G₀W₀@HSE06 predicts that orthorhombic Mg1 O3 V1 (Cmcm) has a spin-conserving E_g^dir (G0W0/HSE06) of 5.21 eV, a splitting between majority- and minority-spin conduction band edges in HSE06-based G0W0 of 0.00 eV, a bandgap from single-shot GW on top of HSE06 of 5.20 eV and an energy separation between spin-up and spin-down valence band maxima from one-shot GW on HSE06 of 0.00 eV.
G₀W₀@HSE06 predicts that cubic iron orthogermanate (Fe2GeO4) (Fd-3m) has a spin-conserving E_g^dir (G0W0/HSE06) of 2.57 eV, a splitting between majority- and minority-spin conduction band edges in HSE06-based G0W0 of 0.00 eV, a bandgap from single-shot GW on top of HSE06 of 2.55 eV and an energy separation between spin-up and spin-down valence band maxima from one-shot GW on HSE06 of 0.00 eV. Experiment gives Fe2GeO4 (Fd-3m) an optical gap of 2.3 eV (spinel, single crystal, approximate, optical absorption edge).
G₀W₀@HSE06 gives murdochite-type Ni6MnO8 (Fm-3m) a spin-conserving E_g^dir (G0W0/HSE06) of 4.08 eV, a splitting between majority- and minority-spin conduction band edges in HSE06-based G0W0 of 0.70 eV, a bandgap from single-shot GW on top of HSE06 of 3.96 eV and an energy separation between spin-up and spin-down valence band maxima from one-shot GW on HSE06 of 0.07 eV.
G₀W₀@HSE06 predicts that Y3VO6 (R-3) has a spin-conserving E_g^dir (G0W0/HSE06) of 3.76 eV, a splitting between majority- and minority-spin conduction band edges in HSE06-based G0W0 of 0.91 eV, a bandgap from single-shot GW on top of HSE06 of 3.74 eV and an energy separation between spin-up and spin-down valence band maxima from one-shot GW on HSE06 of 2.58 eV.